Calculated properties

We ran PET-MAD-S 1.6+D3(BJ) (machine-learned potential) on AgAuIn₂Te₄ [Fmm2, No. 42] and found that its shear modulus (Hill average) is 12.61 GPa, its Young's modulus (Hill average) is 31.53 GPa, its highest zone-centre vibration of the computed cell is 207.6 cm⁻¹, its energy of mixing from AuInTe2 and AgInTe2 in the I-42m structure is -2.594 meV/atom, its Poisson's ratio (Hill average) is 0.250 and its longitudinal speed of sound in a polycrystal is 2.393 km/s.
When L12 HfPt₃ is calculated with BEEF-vdW, the lowest optical phonon at the zone centre (negative if imaginary) is 107.4 cm⁻¹.
When ordered Rb₀.₅Na₀.₅HCl₂ [I422, No. 97] is calculated with PBEsol+D3(BJ), the formation energy is -1.6 eV per atom.
We ran r²SCAN+D3(BJ) on ScIn₃O₄Cl₂Br₂ [Fmm2, No. 42] and found that its calculated band gap is 3.1 eV.
When iron palladium [I4₁/amd, No. 141] (under biaxial strain of +0.5% in the (001) plane) is calculated with MEAM (force field), the energy relative to the unstrained cell is 0.286 meV/atom and the mean in-plane stress, positive in tension is 0.673 GPa.
We ran GFN1-xTB (tight binding) on ordered PbSe₀.₆Te₀.₄ [Immm, No. 71] (at p = 4 GPa) and found that its volume is 27 Å³ per atom.
When Ti₂TaLi [P4/mmm, No. 123] (at the lattice parameters of Ti₂TaZn) is calculated with HSE06, the calculated band gap is 0.0 eV.
We ran r2SCAN on MnIn [P6/mmm] (+2% uniaxial strain along [11-20]) (remark: without LO-TO splitting) and found that its highest zone-center phonon is 248 cm⁻¹.
We ran PBEsol on CaAuCuGe2 [I-4m2] and found that its volume is 19 Å³ per atom.
When ScPt2Al [P63/mmc] (on the lattice of ScPt2Sn) is calculated with PBEsol, the density of states within about 0.2 eV of the Fermi level is 0.645 states/eV per atom.
We ran MACE-MPA-0 (machine-learned potential) on Co2AlSi [Fm-3m] and found that its bulk modulus is 233 GPa.
When PbSnTeSe [P2₁/m, No. 11] is calculated with PET-OMat-S (machine-learned potential), the volume is 31 Å³ per atom.
We ran SevenNet-0 (machine-learned potential) on ordered In₀.₈Al₀.₂P₀.₆Sb₀.₄ [Imm2, No. 44] (at p = 2 GPa) and found that its lowest optical phonon at the zone centre (negative if imaginary) is 32.63 cm⁻¹.
When SrCuYSe₃ [P2₁/m, No. 11] is calculated with PET-OMAD-S+D3(BJ) (machine-learned potential), the formation energy is -1.6 eV per atom.
When ordered HfSnTe₁.₅S₂.₅ [P1, No. 1] is calculated with HSE12s, the calculated band gap is 0.2 eV.
When SrNiSi [P4/nmm, No. 129] is calculated with PBEsol, the density of states within about 0.2 eV of the Fermi level is 0.603 states/eV per atom.